Simulation summary

formula & system & functional & remark & result \\
\hline
the reaction MoH2Cp2* → MoHCp2* + H* on Mo(110) precovered with 1.1 (Cp) per nm² & 1.75 nm² cell & optB88-vdW//rev-vdW-DF2 & the same calculation in rev-vdW-DF2 missed its lab check on clean surfaces' barriers; it may split as it lands; the barrier may be far too high, as the path may not begin at the reactant's lowest pose; only an estimate, as no saddle converged & transition-state energy relative to the adsorbed reactant 0.34 eV \\
clean AlAs(110) & reaction P (adatom) + As (top layer) → P (top layer) + As (adatom) (an adatom's exchange into the top layer), 1.36 nm² cell & transition-state theory on RPBE//r2SCAN+rVV10 & not checked against measurements; a lower path may exist & log10 of the rate constant in s⁻¹ at 400 °C 6.6; log10 of the rate constant in s⁻¹ at 550 °C 7.8; log10 of the rate constant in s⁻¹ at 700 °C 8.5 \\
amorphous SiO$_{2}$ with 4.1 OH/nm² & reaction OH* + toluidine → C7H8N* + H2O (toluidine = p-toluidine), in-plane cell area 1.45 nm², pressure of the gas 10 Pa & transition-state theory on rev-vdW-DF2//r2SCAN+rVV10 & this method missed its lab check on sticking probabilities; one patch of a glass that a learned potential made; the slab has a lower form & base-10 logarithm of the per-site net rate in s⁻¹ at 150 °C, assuming no competing reactions -8.9; base-10 logarithm of the per-site net rate in s⁻¹ at 250 °C, assuming no competing reactions -7.6; base-10 logarithm of the per-site net rate in s⁻¹ at 350 °C, assuming no competing reactions -6.7; base-10 logarithm of the per-site net rate in s⁻¹ at 450 °C, assuming no competing reactions -6.1 \\
gaseous RuMe & name: methylruthenium & binary-encounter-Bethe (BEB) theory on Hartree-Fock orbitals with an ωB97M-V threshold & not checked against measurements; Hartree-Fock's electronic state may differ from DFT's & total electron impact ionisation cross-section at 8 eV 0.0731 Å²; total electron impact ionisation cross-section at 10 eV 0.503 Å²; total electron impact ionisation cross-section at 12 eV 1.23 Å²; total electron impact ionisation cross-section at 15 eV 2.63 Å²; total electron impact ionisation cross-section at 20 eV 4.82 Å²; total electron impact ionisation cross-section at 30 eV 7.45 Å² \\